Calculations on Cs₂MgF₄ [I4/mmm] with EOM-CCSD yield a mean energy of the F centre's absorption band by EOM-CCSD of 3.28 eV, a photon energy of the lowest part of the F centre's band by EOM-CCSD of 3.06 eV and a splitting of the F centre's band by EOM-CCSD of 0.33 eV. With EOM-CCSD, we obtain for NaLiO [Pnma] a mean energy of the F centre's absorption band by EOM-CCSD of 4.61 eV, a photon energy of the lowest part of the F centre's band by EOM-CCSD of 4.31 eV and a splitting of the F centre's band by EOM-CCSD of 0.51 eV. With EOM-CCSD, we obtain for BaO [P63/mmc] a mean energy of the F centre's absorption band by EOM-CCSD of 2.53 eV, a photon energy of the lowest part of the F centre's band by EOM-CCSD of 2.21 eV and a splitting of the F centre's band by EOM-CCSD of 0.98 eV. With EOM-CCSD, we obtain for orthorhombic BaF2 [Pnma] a mean energy of the F centre's absorption band by EOM-CCSD of 3.72 eV, a photon energy of the lowest part of the F centre's band by EOM-CCSD of 3.63 eV and a splitting of the F centre's band by EOM-CCSD of 0.26 eV.